Compound	Method	Remark	Binding energy of the free neutral atom to the sheet (positive if bound) [eV]
an adatom of I on free-standing monolayer 2H-WS2	r²SCAN+rVV10	not checked against measurements	0.54
interstitial W inside the layer in free-standing monolayer WSe2 (2H) under 2% biaxial tension	rev-vdW-DF2	the same atoms are lower as another defect; not checked against measurements	4.36
substrate-free 1L 2H-MoS2 with one Ge adatom	rev-vdW-DF2	not checked against measurements	1.35